First-principles data

| Compound | Symmetry | Theory | Dense L/S contrast of the mask [%] | two-pitch best-focus delta of the mask [nm] |
|---|---|---|---|---|
| Ba2MgIr4Ge4 | Cmcm, no. 63 | Meep, on r2SCAN+rVV10 | 96.8 | 6.0 |